Calculated properties

V5Si3 (I4/mcm), (411) surface | r²SCAN | E_surf: 2.63 J m⁻²
Bi2Se3 (bismuth triselenide) (R-3c) | r²SCAN+D4 | enthalpy of formation: -0.37 eV/atom; vs expt.: Bi2Se3 (R-3m): formation enthalpy = -33.5 kcal/mol (298 K, high-temperature calorimetry)